With r2SCAN meta-GGA, we obtain for SrBeI4 in Pnma a calculated band gap of 4.02 eV.

With r2SCAN meta-GGA, we obtain for tetragonal Au1 Bi8 Hf4 Rh9 Sn2 Zr6 in #81 a shear modulus of 57 GPa and a Young's modulus of 150 GPa.

With r2SCAN meta-GGA, we obtain for 4H-AlN in P63mc (temperature: 300, grain: 20) a lattice thermal conductivity along c at 300 K by the Boltzmann equation in r2SCAN of 207.30 W/(m K). Experiment gives AlN (phase not stated) a thermal conductivity of 180 W/(m K) (ceramic, sintered with 8% Y2O3, yttrium aluminate second phase).

Calculations on monoclinic Br2 Ca2 O1 in #14 (gap: G0W0) with G₀W₀@r2SCAN yield a calculated least direct gap by G0W0, before the exciton of 6.36 eV.